DFT results

When NaCl-type BaO (biaxial ε_∥ = -1%, (001) plane) is calculated with GGA-PBEsol, the volume is 21 Å³ per atom. When Cs2NaIrCl6 in Fm-3m, #225 (+1.6% uniaxial deformation along [110], cell otherwise fixed) is calculated with r²SCAN+D3(BJ), the energy relative to the unstrained cell is 0.968 meV/atom and the uniaxial stress, positive in tension is 0.703 GPa. When Ca2RuN2 in I4/mmm, #139 is calculated with LDA (remark: doubtful: it includes the strain energy of another functional's geometry), the formation energy is -0.8 eV per atom. When chalcopyrite ZnGeN2 (biaxial ε_∥ = +1%, (001) plane) is calculated with PET-OMat-S+D3(BJ) (machine-learned potential), the energy relative to the unstrained cell is 1.505 meV/atom and the mean in-plane stress, positive in tension is 2.078 GPa. We ran DSH on AlAs (+3.6% shear deformation between [001] and [110]) and found that its calculated band gap is 2.0 eV. In experiments on unstrained AlAs (F-43m), the band gap is 2.2 eV (298 K). When LaCaSi4 in P6/mmm is calculated with PET-OMat-S (machine-learned potential), the formation energy is -0.5 eV per atom. When Nb4B2SnO in P-6m2, #187 is calculated with HSE, the bulk modulus is 194 GPa. We ran AM05 on Na2InAlSe4 in I-4, #82 (with the lattice vectors of Ag2InAlSe4) and found that its calculated band gap is 2.3 eV. When Mg2EuAs2 in P-3m1, #164 (biaxial ε_∥ = -1%, (0001) plane) is calculated with PBEsol+D3(BJ)+U, the net magnetic moment is 1.4 μB per atom. We ran GGA-PBEsol on Fr4ZnAs2 in R-3m and found that its formation energy is -0.4 eV per atom. When Cr5S4 in I4/m, #87 (with the lattice vectors of V5S4) is calculated with LDA, the density of states within about 0.2 eV of the Fermi level is 1.042 states/eV per atom, the spin polarisation near the Fermi level is 23.18 % and the largest spin moment on one atom is 1.189 μB. We ran r²SCAN on AgGeP in R3m and found that its hole mass (harmonic mean over directions) is 0.274 m_e.